Simulation summary

- TiTeS (#8): HSE06+D3(BJ) (remark: doubtful: the cell and its end members may not have kept one structure) energy of mixing from TiTe2 and TiS2 in the R3m structure -3.331 meV/atom